Calculated properties

r2SCAN+rVV10 gives the band of the bend of SiH bonded to three Si (6 modes per cell) at the reacting site before the step Si-H* + SiMe3(NMe2) → Si-SiMe3* + HNMe2 on H-terminated Si(110) (one H per surface Si atom) (cell area 1.3 nm²) (remark: not checked against measurements; this method's intensities are noisy on Si and Ge, and weak ones by twofold or more) an infrared intensity I⊥ (per cell, field perpendicular to the surface plane) of 3.4 km/mol.